DFT results

[DFT (r2SCAN)] Ca2ThS4 [Cmmm], -4.5% uniaxial strain along [001]: longest Th–X distance (X = first-shell neighbor) = 2.791 angstrom, mean lateral strain ε_lat = 1.235 %
[PET-MAD-S 1.6 (machine-learned potential)] Pt4Si3Ge [Pm], -1% uniaxial strain along [001]: volume = 15 Å^3/atom
[DFT (LDA)] HfPtSSe3 [P3m1] (remark: without LO-TO splitting): maximum zone-center phonon frequency (no LO-TO splitting) = 301 cm⁻¹
[DFT (r2SCAN)] NbNi2Al [P4/mmm], constrained to the NbPd2Al lattice: basal-plane ρλ = 7.105 10⁻¹⁶ Ω m², ρ0λ along c = 12.32 10⁻¹⁶ Ω m²